DFT results

B13C2 (space group R-3m), r2SCAN structure / HSE06 + Boltzmann transport with a constant mean free path (remark: the same calculation in r2SCAN missed its lab check) / apparent charge-carrier density from the modulus of the mean Hall constant at 295 K 4.92 ×10²² cm⁻³ / Hall mobility μH at 295 K per nanometer of mean free path 0.674 cm² V⁻¹ s⁻¹